Computed values

r2SCAN+rVV10 run on RhSbSe [P213, no. 198] finished: formation energy per atom = -0.65 eV atom⁻¹
r2SCAN+U run on Bi2FeScO6 [P21, no. 4] finished: formation energy per atom = -2.07 eV atom⁻¹
PBEsol run on LiAg2Ge [Fm-3m] finished: formation energy per atom = -0.18 eV atom⁻¹
r2SCAN run on GaAsO4 [Cmmm, no. 65] finished: formation energy per atom = -1.61 eV atom⁻¹; vs measured: GaAsO4 (P3121): formation enthalpy -240.6 kcal/mol (298 K)
r2SCAN+rVV10 run on Cs7Tl6In5 [R3c, no. 161] finished: formation energy per atom = -0.22 eV atom⁻¹
r2SCAN+rVV10 run on La2SF4 [R-3m, no. 166] finished: formation energy per atom = -4.12 eV atom⁻¹
r2SCAN run on CaZn2Al2Ge2 [P-6m2, no. 187] finished: formation energy per atom = -0.30 eV atom⁻¹
r2SCAN+U run on Pb2Fe2Si2O9 [Pbcn, no. 60] finished: formation energy per atom = -2.21 eV atom⁻¹
r2SCAN run on FeRh3Be16Al4 [P3m1] finished: formation energy per atom = -0.47 eV atom⁻¹
r2SCAN+rVV10 run on Zr2Ru4SnGe [P4/mmm, no. 123] finished: formation energy per atom = -0.66 eV atom⁻¹
HSE06 run on K2Hf3O6(O2) [P21/m] finished: formation energy per atom = -2.85 eV atom⁻¹
r2SCAN+rVV10 run on CdAl2Te4 [Pmm2, no. 25] finished: formation energy per atom = -0.49 eV atom⁻¹
r2SCAN run on Ga4Ge3SiO8N4 [P2, no. 3] finished: formation energy per atom = -1.43 eV atom⁻¹
r2SCAN run on LuHfHO3 [R3m] finished: formation energy per atom = -3.08 eV atom⁻¹
r2SCAN+U run on MgFe2PdO6 [Pna21, no. 33] finished: formation energy per atom = -1.61 eV atom⁻¹
r2SCAN run on Al3Ge [Cmcm, no. 63], spin-paired calculation finished: formation energy per atom = 0.09 eV atom⁻¹